Calculated properties

Crystal & Space group & Theory & Formation energy per atom [eV per atom] \\
\hline
Co3Si & P63/mmc & DFT-r2SCAN & -0.1 \\